Computed values

- θ-Cr$_7$Al$_{45}$(001) surface, 3 Al termination above Cr and, on the other side, Al termination above 2 Al and 2 Al: r2SCAN avg. surface energy γ$_s$ 1.36 J/m², average of the principal surface stresses (mean of both faces, tension positive) 1.6 N/m
- cubic Laves phase HoIr$_2$(311) surface, Ir termination above Ho and, on the other side, Ho termination above 3 Ir: r2SCAN avg. surface energy γ$_s$ 2.18 J/m², average of the principal surface stresses (mean of both faces, tension positive) 2.6 N/m
- orthorhombic CsPbBr$_3$(010) surface, Br termination above Pb and, on the other side, CsBr termination above Br: r2SCAN+rVV10 avg. surface energy γ$_s$ 0.23 J/m², average of the principal surface stresses (mean of both faces, tension positive) 0.0 N/m
- Sr2Pt3In4 (space group P-62m), (21-30) surface, ending in Sr over SrIn and, on the other side, ending in Sr2Pt over Pt: r2SCAN avg. surface energy γ$_s$ 0.92 J/m², average of the principal surface stresses (mean of both faces, tension positive) 0.8 N/m
- gadolinium cobalt germanide Gd$_3$Co$_2$Ge$_4$ (space group C2/m), (100) surface, Gd termination above Ge and, on the other side, Ge termination above Gd: r2SCAN avg. surface energy γ$_s$ 1.27 J/m², average of the principal surface stresses (mean of both faces, tension positive) 1.2 N/m
- ZrZn (space group Pm-3m), (100) surface, ending in Zr over Zn and, on the other side, ending in Zn over Zr: r2SCAN avg. surface energy γ$_s$ 2.04 J/m², average of the principal surface stresses (mean of both faces, tension positive) 2.8 N/m
- zirconium sulfide Zr$_{21}$S$_8$ (space group I4/m), (110) surface, S termination above 3 Zr and, on the other side, Zr termination above S: r2SCAN avg. surface energy γ$_s$ 1.66 J/m², average of the principal surface stresses (mean of both faces, tension positive) 1.3 N/m
- Mg3Ti2Al18 (space group Fd-3m), (100) surface, ending in MgAl4 over 2 Al and, on the other side, ending in 2 Al over 4 Al: r2SCAN avg. surface energy γ$_s$ 1.28 J/m², average of the principal surface stresses (mean of both faces, tension positive) 0.8 N/m